Q: What does PBEsol on HSE06 geometries give for interstitial Rh in alpha-Al2O3 (charge 0, spin 1/2, about C1 symmetry, nucleus: Rh with 5 O at 2.03 to 2.41 Å and 1 Al at 2.16 Å, part of the defect and with the most spin) (remark: transition-metal guests' couplings missed their lab check; the orbital term is left out, and may be large)?
A: The ¹⁰³Rh isotropic hyperfine parameter a is 62.1 MHz and the anisotropic ¹⁰³Rh hyperfine constant b (A∥ = a + 2b) is 24.6 MHz.

Task: estimate the ωB97M-V/SMD//B3LYP-D4 with no outer waters and a literature proton hydration energy result for [Ce(C3H3O4)(H2O)7]3+ = [Ce(C3H3O4)(OH)(H2O)6]2+ + H+ (aqueous) (ligand, in any protonation state: malonate) (remark: this method missed its lab check; the method's mean absolute error on like measurements is 4.1 log units).
Answer: acid dissociation exponent at 25 °C -7.2 and ΔrG° at 25 °C -41.3 kJ/mol

Task: estimate the LDA result for P21/c HfO2 with 12.5% of the cations replaced by Sc, charge-balanced by O vacancies at 3.12% site concentration (epitaxially strained to the (001) plane of the polar phase at 0% biaxial strain, in its own lowest-energy orientation, single Hf28Sc4O62 SQS) (remark: not checked against measurements).
Answer: energy relative to the polar o-phase (Pca2_1) film -38.2 meV per formula unit

Task: estimate the PBEsol on HSE06 geometries result for the C–Ca complex (C_O–Ca_Hf) in monoclinic HfO2 (charge -1, spin 1/2, on the O site with 3 Hf at a mean 2.08 Å, about C1 symmetry, nucleus: Hf with 6 O at 2.03 to 2.28 Å and 1 C at 2.22 Å, 2.22 Å from the atom with the most spin).
Answer: Voronoi spin population of the atom 0.021 electrons

Q: What does harmonic transition-state theory on optB88-vdW//rev-vdW-DF2 give for SiHI3* dissociation to SiHI2* + I* over Si-terminated HfSi(210) (lattice constants b < c < a) (remark: the same calculation in rev-vdW-DF2 missed its lab check on barriers; an adsorbate has partly split; it probably has a faster way to split; further bonds break past the saddle)?
A: The lg(k_fwd/s⁻¹) at 200 °C is 12.3, the lg(k_fwd/s⁻¹) at 300 °C is 12.4, the lg(k_fwd/s⁻¹) at 400 °C is 12.4 and the log10 of the backward rate constant in site⁻¹ s⁻¹ at 300 °C and unit coverages is 3.6.

Task: estimate the RPBE//r2SCAN+rVV10 result for the etch step (*N)2SnF2 + HCl(g) → (*N)SnClF2 + *NH (HCl breaking the Sn-N back bond; once the site has reacted with 1 HF; Sn in place of the reacting Si atom; the site also has a dative bond to *NH2) on β-Si3N4(0001) with 6.0 × 10¹⁴ NH2/cm² and 6.0 × 10¹⁴ NH/cm² (1.50 nm² supercell) (remark: r2SCAN+rVV10 missed its lab check on barriers; a higher saddle may lie on the way; a lower path may exist).
Answer: Ea,rev 2.89 eV

Task: estimate the HSE06 on r2SCAN geometries result for an O atom (bonded to 3 Ga; 3.61 Å from the defect) at an O vacancy holding one H (charge +1; as H on metal; the missing O was bonded to 3 Ga; nearest metals Ga at 1.8 Å, Ga at 2.2 Å, Ga at 2.3 Å, Ga at 3.1 Å and Ga at 3.6 Å) in Ga2O3 in the amorphous state (remark: such values missed their lab check; a learned potential made the glass).
Answer: ¹⁷O NMR quadrupolar coupling parameter C_Q 5.03 MHz

Task: estimate the HSE06 result for an Al atom (bonded to 3 O at 1.84 to 1.85 Å; 1.8 Å from the defect's centre; at the interface) at an O vacancy (charge 0; 0.5 Å into the amorphous HfO2 from the interface) in a stack of amorphous HfO2 film on amorphous Al2O3 (remark: one small model of the interface).
Answer: Al IAO charge (ground state) 0.78 e

Task: estimate the r2SCAN result for Si3Ge (P-4m2) with B on 0.521% of the Si sites (1.9×10²⁰ cm⁻³) (ordered alloy, periodic array of neutral dopants, site beside 4 Si, at the undoped r2SCAN lattice, site symmetry -42m, no spin-orbit coupling) (remark: not checked against measurements; another form is close in energy, and other methods may prefer it).
Answer: hole Fermi energy measured down from the top of the valence band 0.123 eV and depth of EF below the CB edge 0.658 eV

Q: What does PBEsol ΔSCF on r2SCAN+rVV10 geometries give for an N atom (bonded to H and 2 C, and to Cu of the surface) of intact adsorbed HNEtMe on clean (111) surface of copper (adsorbate coverage of 1.14 per nm²) (remark: not checked against measurements)?
A: The core-level N 1s binding-energy shift (relative to N bonded to H and 2 C in gaseous HNEtMe, after adding the adsorbate-free surface's work function) is -0.13 eV.

Task: estimate the CCSD(T)//ωB97X-D3(BJ) result for the gas-phase dissociative electron attachment e⁻ + Zr(OMe)4 → Zr(OMe)3⁻ + OCH3 (remark: not checked against measurements).
Answer: thermodynamic threshold energy at 0 K 4.53 eV

Q: What does r2SCAN give for K at the Ta position in CTa2 (P-3m1, #164)?
A: The partial charge on potassium from Bader analysis is 0.49 e, the magnetic moment on the K atom is 0 μ_B, the Ω_rel is 7.3 Å^3, the shortest K-C interatomic distance is 2.53 Å and the shortest K-Ta interatomic distance is 2.84 Å.

Task: estimate the HSE06 result for interstitial C in monoclinic ZrO2 (P21/c) (net spin 1 μB at charge +1 and 0 μB at charge 0) (remark: one charge is never the lowest (negative U); such barriers missed their lab check, and real ones can be far lower).
Answer: classical barrier for electron capture at charge state +1 (configuration-coordinate diagram) 0.02 eV and Marcus electron-capture barrier, q = +1 0.02 eV

Q: What does optB86b-vdW on r2SCAN geometries give for Pd diffusion by exchange with a vacancy in MoP (P-6m2, #187) (P-site substitutional–vacancy pair, vacancy also on the P site) (remark: not checked against measurements)?
A: The Eb(solute–vacancy), with Eb > 0 for attraction is 0.03 eV.

Task: estimate the LDA on r2SCAN+rVV10 geometries result for the short-circuited VN(111)/wz-Al0.86B0.14N(0001)/VN(111) heterostructure with each electrode terminated by its N plane (8 cation layers thick, ordered alloy with zigzag minority-cation chains, rock-salt VN strained to match the film, single domain) (remark: the same calculation in HSE06 missed its lab check; an electrode reconstructed; an interface reacted; sensitive to spin).
Answer: n-type Schottky barrier with polarisation pointing away from the interface 3.41 eV, electron barrier height for polarization directed toward the interface 3.22 eV, p-type Schottky barrier with polarisation pointing away from the interface 1.15 eV and hole Schottky barrier height with polarization pointing toward the interface 1.34 eV

Q: What does r2SCAN+rVV10//rev-vdW-DF2 give for Rh(CH3C(O)CHC(CH2)O)(C2H4)2* → Rh(C2H4)2* + CH3C(O)CHC(CH2)O* on Rh(100) (remark: this method puts whole depositions too far uphill)?
A: The surface reaction energy ΔE, each adsorbate in its own cell is -0.76 eV.